Relaxed structures from a DFT study of interstitial H at the (110) twin boundary in MnP-type NiSi

They can include metastable forms and reference structures, such as a clean host or a free molecule. Learned potentials proposed many of the starting structures, and made any amorphous part.

A slab (1 H, 72 Ni and 72 Si atoms), relaxed in r2SCAN with the first 24 atoms held:
145
Lattice="5.5689 6.1081 0 -5.5689 6.1081 0 0 0 37.12" pbc="T T F"
Si -1.821 2.359 17.306
Si -1.821 8.467 17.306
Ni 0.339 1.717 17.931
Ni -2.386 4.613 17.909
Ni 3.183 4.613 17.909
Ni 0.339 7.825 17.931
Si 1.032 3.9 18.268
Si 1.032 10.008 18.268
Si -3.737 6.305 18.835
Si 1.832 6.305 18.835
Ni -0.304 5.476 19.248
Ni -3.089 8.527 19.225
Ni 2.48 8.527 19.225
Ni -0.304 11.584 19.248
Si -0.96 3.261 19.644
Si -0.96 9.369 19.644
Si -1.754 6.962 20.218
Si 3.815 6.962 20.218
Ni -2.452 4.786 20.535
Ni 3.117 4.786 20.535
Ni 0.395 1.574 20.56
Ni 0.395 7.682 20.56
Si -4.607 5.432 21.175
Si 0.962 5.431 21.175
Si -1.678 5.714 6.491
Si 3.891 5.714 6.491
Ni 0.267 0.665 6.888
Ni -2.466 3.627 6.943
Ni 3.103 3.627 6.943
Ni 0.267 6.773 6.888
Si 0.972 2.782 7.089
Si 0.972 8.89 7.089
Si -3.854 5.218 7.543
Si 1.715 5.218 7.543
Ni -3.097 7.355 8.021
Ni 2.472 7.355 8.02
Ni -0.347 4.447 8.071
Ni -0.347 10.556 8.071
Si -0.966 6.739 8.692
Si 4.603 6.739 8.691
Si -1.859 2.968 8.978
Si -1.859 9.076 8.978
Ni 0.361 2.3 9.464
Ni -2.452 5.243 9.476
Ni 3.117 5.243 9.476
Ni 0.361 8.408 9.463
Si 0.935 4.535 9.973
Si 0.935 10.643 9.973
Si -3.681 6.992 10.336
Si 1.889 6.992 10.336
Ni 2.45 3.129 10.918
Ni -0.332 6.24 10.873
Ni 5.237 6.24 10.872
Ni 2.45 9.237 10.918
Si -0.926 2.393 11.379
Si -0.926 8.502 11.379
Si -1.857 4.843 11.763
Si 3.712 4.843 11.763
Ni 0.348 4.103 12.251
Ni -2.438 7.094 12.316
Ni 3.131 7.094 12.316
Ni 0.348 10.211 12.251
Si -4.627 6.369 12.77
Si 0.942 6.369 12.77
Si 1.857 2.697 13.176
Si 1.857 8.805 13.177
Ni -0.329 1.974 13.665
Ni -3.115 4.957 13.698
Ni 2.454 4.958 13.698
Ni -0.329 8.081 13.664
Si -0.923 4.232 14.151
Si -0.923 10.34 14.151
Si -1.835 6.657 14.597
Si 3.734 6.657 14.596
Ni -5.215 5.936 15.036
Ni 0.354 5.936 15.037
Ni -2.431 2.811 15.075
Ni -2.43 8.918 15.074
Si 0.942 2.056 15.608
Si 0.941 8.164 15.608
Si -3.678 4.533 15.966
Si 1.892 4.532 15.966
Ni -0.319 3.791 16.379
Ni -0.319 9.899 16.379
Ni -3.121 6.759 16.514
Ni 2.447 6.759 16.512
Si -0.886 6.076 17
Si 4.683 6.076 16.999
Si 1.899 3.035 21.471
Si 1.891 9.147 21.463
Ni -0.34 3.724 21.953
Ni -0.345 9.834 21.954
Ni -3.107 6.865 22.119
Ni 2.463 6.863 22.107
Si -0.89 1.497 22.51
Si -0.899 7.609 22.508
Si -1.839 5.131 22.858
Si 3.732 5.133 22.859
Ni -2.435 2.909 23.418
Ni -5.21 5.892 23.409
Ni 0.346 5.887 23.403
Ni -2.436 9.017 23.442
Si 0.959 3.63 23.861
Si 0.948 9.74 23.862
Si 1.835 7.329 24.32
Si -3.701 7.317 24.365
Ni -0.317 1.934 24.765
Ni -3.113 5.064 24.787
Ni 2.456 5.071 24.784
Ni -0.349 8.058 24.762
Si -0.923 5.819 25.328
Si 4.636 5.792 25.304
Si -1.824 3.362 25.646
Si -1.882 9.456 25.723
Ni 0.367 4.101 26.112
Ni 0.327 10.193 26.128
Ni 3.13 7.2 26.189
Ni -2.428 7.198 26.279
Si 0.908 7.934 26.7
Si 0.918 1.864 26.755
Si -3.741 5.504 27.055
Si 1.862 5.502 27.091
Ni 2.44 9.397 27.507
Ni -0.297 6.193 27.621
Ni 5.247 6.219 27.581
Ni 2.434 3.261 27.686
Si -0.935 3.958 28.015
Si -0.952 10.071 28.073
Si 3.702 7.712 28.369
Si -1.731 7.68 28.563
Ni -2.41 5.466 28.875
Ni 0.386 8.435 28.892
Ni 0.238 2.229 29.024
Ni 3.159 5.479 28.972
Si -4.427 6.232 29.481
Si 0.997 6.255 29.572
Si 1.771 3.858 29.911
Si 1.896 9.886 29.858
Ni -0.315 4.59 30.06
Ni -0.225 10.738 30.085
Ni 2.461 7.746 30.184
Ni -3.142 7.863 30.191
Si 4.493 6.648 30.595
Si -1.375 2.889 30.928
H 2.645 3.132 31.104

A slab (72 Ni and 72 Si atoms), relaxed in r2SCAN with the first 24 atoms held:
144
Lattice="5.5689 6.1081 0 -5.5689 6.1081 0 0 0 37.12" pbc="T T F"
Si -1.821 2.359 17.306
Si -1.821 8.467 17.306
Ni 0.339 1.717 17.931
Ni -2.386 4.613 17.909
Ni 3.183 4.613 17.909
Ni 0.339 7.825 17.931
Si 1.032 3.9 18.268
Si 1.032 10.008 18.268
Si -3.737 6.305 18.835
Si 1.832 6.305 18.835
Ni -0.304 5.476 19.248
Ni -3.089 8.527 19.225
Ni 2.48 8.527 19.225
Ni -0.304 11.584 19.248
Si -0.96 3.261 19.644
Si -0.96 9.369 19.644
Si -1.754 6.962 20.218
Si 3.815 6.962 20.218
Ni -2.452 4.786 20.535
Ni 3.117 4.786 20.535
Ni 0.395 1.574 20.56
Ni 0.395 7.682 20.56
Si -4.607 5.432 21.175
Si 0.962 5.431 21.175
Si -1.679 5.716 6.491
Si 3.89 5.715 6.49
Ni 0.267 0.666 6.888
Ni -2.467 3.628 6.942
Ni 3.102 3.628 6.942
Ni 0.267 6.774 6.888
Si 0.972 2.784 7.088
Si 0.972 8.892 7.088
Si -3.855 5.219 7.542
Si 1.714 5.219 7.542
Ni -3.097 7.356 8.02
Ni 2.472 7.356 8.02
Ni -0.347 4.449 8.071
Ni -0.347 10.557 8.071
Si -0.967 6.74 8.691
Si 4.602 6.74 8.691
Si -1.86 2.969 8.977
Si -1.86 9.077 8.977
Ni 0.36 2.301 9.463
Ni -2.452 5.244 9.476
Ni 3.117 5.244 9.475
Ni 0.361 8.409 9.463
Si 0.935 4.536 9.973
Si 0.935 10.644 9.973
Si -3.681 6.993 10.335
Si 1.888 6.993 10.335
Ni 2.45 3.13 10.917
Ni -0.332 6.241 10.872
Ni 5.237 6.241 10.872
Ni 2.45 9.238 10.918
Si -0.926 2.394 11.379
Si -0.926 8.503 11.378
Si -1.858 4.844 11.763
Si 3.712 4.844 11.763
Ni 0.348 4.104 12.251
Ni -2.438 7.095 12.316
Ni 3.131 7.095 12.316
Ni 0.348 10.212 12.251
Si -4.627 6.37 12.77
Si 0.942 6.37 12.77
Si 1.857 2.697 13.176
Si 1.857 8.806 13.176
Ni -0.329 1.975 13.665
Ni -3.116 4.958 13.698
Ni 2.453 4.958 13.698
Ni -0.329 8.082 13.664
Si -0.924 4.232 14.151
Si -0.923 10.34 14.151
Si -1.835 6.657 14.596
Si 3.734 6.658 14.596
Ni -5.215 5.936 15.036
Ni 0.354 5.936 15.036
Ni -2.431 2.811 15.075
Ni -2.43 8.919 15.074
Si 0.942 2.056 15.608
Si 0.941 8.164 15.607
Si -3.678 4.533 15.966
Si 1.891 4.532 15.966
Ni -0.319 3.791 16.379
Ni -0.319 9.899 16.379
Ni -3.122 6.759 16.513
Ni 2.447 6.759 16.512
Si -0.886 6.076 16.999
Si 4.683 6.076 16.999
Si 1.898 3.036 21.473
Si 1.891 9.147 21.463
Ni -0.34 3.723 21.954
Ni -0.346 9.835 21.955
Ni -3.107 6.865 22.115
Ni 2.463 6.863 22.105
Si -0.89 1.496 22.511
Si -0.896 7.609 22.511
Si -1.841 5.13 22.855
Si 3.728 5.132 22.864
Ni -2.434 2.909 23.418
Ni -5.214 5.887 23.415
Ni 0.351 5.888 23.402
Ni -2.435 9.015 23.443
Si 0.959 3.63 23.861
Si 0.949 9.733 23.86
Si 1.845 7.325 24.325
Si -3.71 7.317 24.356
Ni -0.322 1.935 24.768
Ni -3.116 5.061 24.786
Ni 2.458 5.066 24.795
Ni -0.343 8.052 24.769
Si -0.932 5.808 25.305
Si 4.636 5.797 25.315
Si -1.824 3.362 25.654
Si -1.875 9.455 25.72
Ni 0.363 4.101 26.11
Ni 0.333 10.202 26.122
Ni 3.136 7.2 26.203
Ni -2.431 7.2 26.252
Si 0.929 7.949 26.701
Si 0.91 1.865 26.762
Si -3.742 5.513 27.056
Si 1.867 5.492 27.103
Ni 2.451 9.41 27.523
Ni -0.297 6.205 27.568
Ni 5.254 6.219 27.608
Ni 2.432 3.264 27.675
Si -0.914 3.972 28.035
Si -0.949 10.083 28.071
Si 3.716 7.72 28.377
Si -1.716 7.678 28.479
Ni -2.414 5.481 28.872
Ni 0.375 8.438 28.892
Ni 3.148 5.475 29
Ni 0.25 2.237 29.064
Si -4.414 6.243 29.532
Si 0.966 6.259 29.548
Si 1.889 9.89 29.86
Si 1.751 3.899 29.955
Ni -0.338 4.597 30.101
Ni -3.091 7.917 30.105
Ni -0.236 10.742 30.091
Ni 2.446 7.744 30.168
Si 4.485 6.66 30.604
Si -1.407 2.89 30.957
